TiSn3S4Se4 (Cm), phosphorus-on-sulfur substitution (site 2 of 3), 1 of 8 replaced | DFT-LDA (remark: doubtful: it includes the strain energy of another functional's geometry) | substitutional energy 1.85 eV
Cu3VSe4 (P-43m), tellurium-on-selenium substitution, 1 of 16 replaced | DFT (PBE) (remark: doubtful: it includes the strain energy of another functional's geometry) | substitutional energy 0.49 eV
GaAlAsBi (R3m), lead-on-gallium substitution, 1 of 7 replaced | PET-OMAD-S (machine-learned potential) | substitutional energy 0.97 eV
moissanite-6H (SiC), indium-on-silicon substitution (site 3 of 3), 1 of 24 replaced | r2SCAN+rVV10 (remark: doubtful: it includes the strain energy of another functional's geometry) | substitutional energy 4.46 eV